[RPBE//rev-vdW-DF2] *IrCl₃ → *IrCl₂ + *Cl on Ir(111) predosed with boron to 21.3 atoms nm⁻², 1.03 nm² of surface per periodic cell (remark: the barrier may be too high, as the path starts above the reactants' lowest state; the saddle has no imaginary mode on a rigid slab; the surface itself rearranges; the search may have missed a lower arrangement of the layer): transition-state energy referenced to the vapour-phase reactant = -3.52 eV
[DD-r2SCAN] alpha-quartz silica, C at the O position neighboring F at the O position (CO–FO), net magnetization 0 μB (q = +1), 1 μB (q = 0) (remark: such values missed their lab check): lattice relaxation energy in charge state +1, starting from the relaxed structure of charge state 0 = 1.23 eV, Huang–Rhys S of the final charge state +1 after a vertical transition at the geometry of charge state 0 = 27, accepting-mode phonon energy ħΩ for charge state +1, along the +1/0 configuration coordinate = 38 meV, lattice relaxation energy in charge state 0, starting from the relaxed structure of charge state +1 = 1.37 eV, Huang–Rhys S of the final charge state 0 after a vertical transition at the geometry of charge state +1 = 27, accepting-mode phonon energy ħΩ for charge state 0, along the +1/0 configuration coordinate = 42 meV
[RPBE//r2SCAN+rVV10] bare monoclinic HfO2(-111), etch step *HfF + HF(g) → *HfF-F + H (on 1 O), where F is shared with Hf (HF splitting its H-F bond; once the site has reacted with 1 HF), 1.31 nm² cell (remark: not checked against measurements): binding energy of the reactant on the surface before reaction (negative if bound) = -0.65 eV, E(product) − E(separated reactants) = -0.73 eV
[DFT (PBEsol)] Y/F co-substituted tetragonal Hf₀.₅Zr₀.₅O₂ of space group P42/nmc, with Y on 12.5% of cation sites and F on 6.25% of anion sites, stress-free, Hf₁₄Zr₁₄Y₄O₆₀F₄ SQS supercell, one configuration (remark: not checked against measurements; the tetragonal cell has distorted in this method): shortest axis of the pseudocubic unit cell = 5.095 Å, intermediate pseudocubic lattice parameter = 5.127 Å, longest pseudocubic lattice constant = 5.238 Å
[optB88-vdW//rev-vdW-DF2] the reaction Ru(EtCp)2* → Ru(EtCp)* + (EtCp)* on Ru(10-15) precovered with 5.9 NH per nm², 1.69 nm² cell (remark: the same calculation in rev-vdW-DF2 missed its lab check on clean surfaces' barriers; the barrier may be too high, as the path starts above the reactants' lowest state; the layer rearranges into a higher form than its reference, and a lower one may exist; the search may have missed a lower arrangement of the layer): transition-state energy referenced to the vapour-phase reactant = -0.87 eV, ETS(covered) − ETS(clean), both relative to the gas phase = 1.99 eV
[B2GP-PLYP-D3(BJ)//ωB97X-D3(BJ)] the gas-phase dissociative ionization e⁻ + LaCl3(PMe3) → LaCl2(PMe3)⁺ + Cl + 2 e⁻ (remark: not checked against measurements): minimum energy thermochemically required for the reaction at 0 K = 10.57 eV
[PBE0-D3(BJ)//ωB97X-D3(BJ)] BBr₃···HN(CH₃)₂ precursor complex on the gas-phase protolysis pathway to BBr₂N(CH₃)₂ + HBr, singlet spin state (remark: not checked against measurements): 298 K enthalpy referenced to the isolated reactants = -145.2 kJ/mol
[hybrid DFT (HSE06)] β-gallium oxide, Ir at the Ga position (IrGa), at the Ga site with 6 O neighbors (average distance 2.00 Å), spin moment 2 μB in the +2 charge state and 1 μB in the +1 charge state (remark: such energies were too low in their lab check): vertical PL energy, conduction band electron captured by the defect at q = +2 = 2.37 eV, vertical electron photoionization energy of the defect in charge state +1 = 3.90 eV